Simulation summary

When the recoil ejection of HfF from the surface of rearranged form of amorphous HfO2 with F, then modified (O replaced by 2 F: 3.3 per nm²) (kick along the outward normal to the group HfF as a whole, which has 6 Hf-F bonds to the surface and whose Hf lies 1.82 Å below the highest atom, 1.19 nm² cell at 0 K, one trajectory after a recoil of 15.9 eV, the departing fragment being the kicked atoms with any ligands that hung on them, less any that have broken away) is calculated with r²SCAN molecular dynamics (remark: may be off, as the trajectory didn't conserve energy well; a learned potential made the glass), the highest inward force on the departing fragment is 8.06 eV/Å and the height gained by the departing fragment at the maximum pull-back force is 1.34 Å.